DFT results

compound  symmetry  system  method  remark  result
AuCd-type MoPt  -  -  r2SCAN + Boltzmann transport  this method missed its lab check  phonon-limited resistivity at 295 K (along a) 15.7 μΩ cm; phonon-limited resistivity at 295 K (along b) 13.8 μΩ cm; phonon-limited resistivity at 295 K (along c) 32.2 μΩ cm; phonon-limited resistivity at 295 K (averaged over directions) 18.0 μΩ cm
InGaZnO4 (amorphous, low density, 5.53 g/cm³)  -  Zn atom (with a share of the trapped electrons; neighbours O at 2.03, 2.05 and 2.09 Å; nearest metal In at 2.57 Å; 2.01 Å from the defect) at an O vacancy holding one H (charge -1; as H on metal; the missing O was bonded to 3 In and 1 Zn; nearest metals In at 1.7 Å, Zn at 2.0 Å, In at 2.5 Å, In at 2.7 Å and In at 2.8 Å)  HSE06 ΔSCF on r2SCAN geometries  not checked against measurements; a learned potential made the glass; it may ionize in a larger cell; metals trap two of the electrons, and in HSE06 such forms are almost never as stable as charge +1; without the cell's charged background, about 0.2 eV higher per unit of positive charge  core-level Zn 2p binding-energy shift (relative to its element's mean in the defect-free film) 0.03 eV
alpha-quartz SiO2  P3221  interstitial H next to interstitial O, charge 0, C1 symmetry, local vibrational mode: the 2nd highest of 2, a bend or wag of H across its bond to O, in a phonon gap  RPBE at r2SCAN's lattice  its lab check passed, but had no case like this  harmonic wavenumber 970 cm-1
step in which adsorbed CH3C(CH2)C(CH2)(CH3)O and adsorbed O react to give adsorbed CH3C(CH2)(O)C(CH2)CH2 and adsorbed OH on Ru(10-11)  -  -  r2SCAN+rVV10//rev-vdW-DF2  the same calculation in rev-vdW-DF2 missed its lab check  activation barrier from the separately adsorbed reactants 1.47 eV